DFT results

the reaction CH2C* → CHC* + H* on Al-terminated Al3Ta(110) by harmonic transition-state theory on rev-vdW-DF2 (remark: this method missed its lab check on barriers) => log10 k_f(200 °C) in s⁻¹ 1.2, log10 k_f(300 °C) in s⁻¹ 3.3, log10 k_f(400 °C) in s⁻¹ 4.8, log10 k_b (s⁻¹ per site, unit coverages) at 300 °C 9.1
InGaZnO4 (amorphous, quench rate = 270 K/ps), Ga atom (neighbours O at 1.86, 1.87, 1.88 and 1.89 Å; nearest metal Ga at 3.10 Å; 4.35 Å from the defect) at an O vacancy holding one H (charge 0; as H on metal; the missing O was bonded to 2 In and 1 Ga; nearest metals In at 2.0 Å, Zn at 2.2 Å, Zn at 2.6 Å, Zn at 2.7 Å and Ga at 2.9 Å) by LAK on r²SCAN geometries (remark: not checked against measurements; a learned potential made the glass; it may ionize in a larger cell; the isotropic part lacks core polarization) => Ga-69 isotropic HFCC 42.8 MHz, ⁶⁹Ga hyperfine tensor eigenvalue closest to zero 41.5 MHz, intermediate-magnitude principal value of the ⁶⁹Ga hyperfine tensor 41.7 MHz, principal ⁶⁹Ga HFCC (largest in magnitude) 45.1 MHz
vapor-phase conversion of TiI4 and CH3 into TiI3 and CH3I by an abstraction mechanism by r²SCAN-D4//ωB97X-D3(BJ) (remark: the same calculation in ωB97M-V missed its lab check on transition metals' reaction enthalpies) => ΔH of reaction at 298 K 34.6 kJ/mol
SrTiO3 in the perovskite structure with 1 In and 1 F substituting for Ti and O, respectively, per 4 f.u., minimum-energy configuration among those sampled, fully optimized, P1 symmetry, a ≤ b ≤ c in pseudocubic notation, monodomain, clamped-cell response at 0 K by PBEsol (remark: the same calculation in r2SCAN+rVV10 missed its lab check; the cell is polar, so this may be a frozen ferroelectric's response; omits the quantum motion that keeps real SrTiO3 non-polar) => lowest principal static k-value 38.3, intermediate principal static dielectric constant 43.7, static dielectric constant ε_s (largest principal component) 105
gaseous CoH(CO)⁺, quartet, cation of: carbonylhydridocobalt by ωB97X-D3(BJ) (remark: a ground state's spin is unsure) => Co–H distance 1.529 Å, Co–C distance 2.106 Å, C-Co-H bond angle 133 °
CHCCHC(C)CHC* dissociation into CCHC(C)CHC* and CH* on Ru(10-11) by rev-vdW-DF2 => length of the breaking C-C bond at the TS 1.78 Å, modulus of the imaginary harmonic frequency of the transition structure on a rigid slab 427 cm-1, q_Bader(ads) at the TS -1.92 e, ZPVE correction to the forward barrier height -0.04 eV
monoclinic ZrO2, La_Zr defect, charge +1, spin 1, about C1 symmetry, nucleus: Zr with 7 O at 2.01 to 2.35 Å, 2.13 Å from the atom with the most spin by DD-PBE0 on HSE06 geometries (remark: a lower, rearranged state exists; the isotropic part lacks core polarization) => ⁹¹Zr anisotropic hyperfine coupling constant b (A∥ = a + 2b) -0.64 MHz
aqueous cleavage of the Si-N bond of Si(NH2)2-NH in the ring Si(NH2)2NH(SiH2NH) (a cluster model of silicon nitride) by HF with H3O⁺, associative mechanism, not the lowest pathway located, 3 additional explicit waters, preformed etchant complex at 1 mol/L by r²SCAN-D4/SMD//B3LYP-D4 (remark: this method missed its lab check; ωB97M-V's Si-N barriers are far below those from measured etch rates) => Gibbs free energy of activation ΔG‡ at 25 °C for the greatest climb from the reactants or any previously reached minimum 19.0 kJ/mol
gaseous SnH2Br, name: bromodihydridotin by r²SCAN-D4//ωB97X-D3(BJ) (remark: not checked against measurements) => IE_v 8.62 eV, adiabatic IP 7.82 eV, electron affinity at the fixed neutral geometry 1.80 eV, EA_adiab 2.53 eV, vertical photodetachment energy of the anion 2.93 eV
polar orthorhombic (Pca21) ZrO2 with Al on 6.25% of the cation sites and Ta on 6.25% of the cation sites, stress-free, one quasi-random Zr28Al2Ta2O64 cell, single domain, axis 1 the long one and 3 along the polarization as counted from fluorite by HSE06 (remark: not checked against measurements) => piezoelectric stress coefficient e33 -1.89 C m⁻², piezoelectric stress coefficient e31 -3.25 C m⁻², piezoelectric stress coefficient e32 -2.17 C m⁻², piezoelectric stress coefficient e15 -0.58 C m⁻², piezoelectric stress coefficient e24 0.74 C m⁻²
β-phase ZrF4(-111), reaction Zr(hfac)3* + F* → Zr vacancy + ZrF(hfac)3(g) at a top Zr atom (originally bonded to 6 F), 1.80 nm² supercell by rev-vdW-DF2//r²SCAN+rVV10 (remark: not checked against measurements; a state may be metastable) => E_des(etch product) 1.55 eV
the reaction star-C4* → CCC* + C* on Ir(111), star-C4: three bare carbon atoms around a fourth by r²SCAN+rVV10//rev-vdW-DF2 (remark: the same calculation in rev-vdW-DF2 missed its lab check) => forward activation barrier from the adsorbed reactant 0.74 eV